Task: estimate the GLLB-SC result for Be2ZnHgSe4 in I-4.
Answer: mean electron mass 0.19 m_e

Task: estimate the DFT (PBEsol) result for CsNaHgSe2 in I-4m2.
Answer: mean electron mass 0.12 m_e

Q: What does r2SCAN meta-GGA give for Be2Zn2TeSe3 in Pm?
A: The mean electron mass is 0.21 m_e.

Task: estimate the DFT-LDA result for HgZn4S2Se3 in R3m.
Answer: mean electron mass 0.07 m_e

Task: estimate the DFT (PBEsol) result for TlGaCl5F in P1.
Answer: mean electron mass 0.44 m_e

Q: What does r2SCAN meta-GGA give for Sc4S4TeSe in Imm2 (remark: doubtful)?
A: The mean electron mass is 3.11 m_e.

Q: What does r2SCAN meta-GGA give for CdHgZn2S4 in R3m?
A: The mean electron mass is 0.14 m_e.

Q: What does AM05 give for Na2TlNbO4 in I-42m?
A: The mean electron mass is 0.65 m_e.

Q: What does vdW-DF2 give for Na2CaSbH in P4/mmm?
A: The mean electron mass is 0.37 m_e.

Task: estimate the DFT (PBEsol) result for CaGa2SiN4 in I-42m.
Answer: mean electron mass 0.23 m_e

Q: What does DFT (PBEsol) give for Tl2Na2TiTe4 in C222 (remark: doubtful)?
A: The mean electron mass is 1.56 m_e.

Q: What does r2SCAN meta-GGA give for Al4NP3 in R3m?
A: The mean electron mass is 0.23 m_e.

Q: What does DFT (PBEsol) give for ordered Ga0.2Al0.8N in Immm?
A: The mean electron mass is 0.52 m_e.

Q: What does DFT (PBEsol) give for BaSr2Mg2O5 in C2/m?
A: The mean electron mass is 0.59 m_e.

Task: estimate the r2SCAN meta-GGA result for Cd2Mg2SeS3 in C2.
Answer: mean electron mass 0.22 m_e

Task: estimate the WC result for AuCuGa2O4 in P-6m2 (remark: doubtful: the gap is so narrow that the bands may be inverted).
Answer: mean electron mass 0.41 m_e

Task: estimate the r2SCAN meta-GGA result for ordered Mg0.4Zn0.6O in Imm2.
Answer: mean electron mass 0.28 m_e

Task: estimate the DFT-LDA result for Ag2CdTiS2Se2 in Fmm2.
Answer: mean electron mass 0.86 m_e

Q: What does mTASK give for SrSi4O9 in C2?
A: The mean electron mass is 0.52 m_e.

Task: estimate the DFT (PBEsol) result for Ba2CdO3 in P-3m1.
Answer: mean electron mass 0.34 m_e

Task: estimate the DFT (PBEsol) result for K2AuAs in Cmcm.
Answer: mean electron mass 0.27 m_e

Q: What does DFT (PBEsol) give for Cu2Al2S3Te in C2?
A: The mean electron mass is 0.22 m_e.

Q: What does OFR2 give for Mg5S4Te in I-4?
A: The mean electron mass is 0.24 m_e.

Task: estimate the r2SCAN meta-GGA result for Cu3AuI4 in P-43m.
Answer: mean electron mass 0.16 m_e

Q: What does PBEsol+SOC give for TiAuGa in F-43m?
A: The mean electron mass is 0.65 m_e.

Q: What does MVS give for Li4BaSb2 in R-3m?
A: The mean electron mass is 0.43 m_e.

Q: What does r2SCAN meta-GGA give for RbKCa2As2 in P4mm?
A: The mean electron mass is 0.26 m_e.

Task: estimate the r2SCAN meta-GGA result for Li2SiF6 in P-31m.
Answer: mean electron mass 0.69 m_e

Q: What does OFR2 give for SrZrTeO6 in P312?
A: The mean electron mass is 0.55 m_e.

Task: estimate the r2SCAN meta-GGA result for Ca3S2Se in Immm (remark: doubtful).
Answer: mean electron mass 0.42 m_e

Task: estimate the DFT-LDA result for Cs2ScInI4Br2 in P-1 (remark: doubtful).
Answer: mean electron mass 2.20 m_e

Task: estimate the TM result for In2Ge2ScGaS6 in C2.
Answer: mean electron mass 0.59 m_e